## *BH3 → *BH2 + *H on Ru(0001) predosed with chlorine to 5.9 atoms nm⁻², 1.02 nm² surface supercell
RPBE//rev-vdW-DF2 results
activation barrier from the adsorbed reactant: 0.25 eV
reverse activation barrier from the separately adsorbed products: 0.49 eV
energy of the transition state less that on the clean surface, both relative to the gas: 0.73 eV

## the reaction HCOOH* → CHOH* + O* on Mo(110)
RPBE//rev-vdW-DF2 results
activation barrier from the adsorbed reactant: 0.39 eV
energy of the transition state relative to the gas-phase reactant: -0.28 eV

## the reaction CCHCHCCHCHCH2CO* → CCHCHCCHCHCHCO* + H* on Rh(211)
r2SCAN+rVV10//rev-vdW-DF2 results
remark: the same calculation in rev-vdW-DF2 missed its lab check; the slab's lower magnetic state isn't used
activation barrier from the adsorbed reactant: 0.73 eV

## the reaction Cu(CF3C(O)CC(CF3)O)(hfac)* → Cu(hfac)* + CF3C(O)CC(CF3)O* on Cu(111), hfac: hexafluoroacetylacetonate
r2SCAN+rVV10//rev-vdW-DF2 results
remark: the same calculation in rev-vdW-DF2 missed its lab check; the saddle has no imaginary mode on a rigid slab
activation barrier from the adsorbed reactant: 0.17 eV